DFT results

| Compound | Space group | Case | Functional | Remark | Substitution energy [eV] |
|---|---|---|---|---|---|
| SrZn2Al6 | #123 | La(Sr) defect, 1 out of 4 | MS-PBEl | doubtful: it includes the strain energy of another functional's geometry | -0.78 |
| Ti2Ni | #227 | Ga(Ni) defect, 1 out of 8 | DFT (LDA) | doubtful: it includes the strain energy of another functional's geometry | -0.11 |
| PbO2 | #62 | Sn(Pb) defect, 1 out of 8 | DFT (PBEsol) | - | -2.18 |
| LaAl3Ge2 | P63/mmc | Cd substituting for Al (7-fold site), 1 in 18 | PET-OMat-S (machine-learned potential) | - | 0.41 |
| In4Sn5 | #139 | Ga(Sn) defect (next to 8 In and 4 Sn), 1 out of 15 | optB88-vdW | doubtful: it includes the strain energy of another functional's geometry | 0.16 |
| CoPtGe4 | #166 | Ni(Pt) defect, 1 out of 4 | r²SCAN-L | doubtful: it includes the strain energy of another functional's geometry | 0.48 |
| MoVS3Se | #25 | P(S) defect (site 2 of 3), 1 out of 12 | SevenNet-l3i5 (machine-learned potential) | doubtful: it includes the strain energy of another functional's geometry | 1.53 |
| SrLaIr2Ga2 | #164 | Cu(Ir) defect, 1 out of 8 | DFT (PBEsol) | - | 0.62 |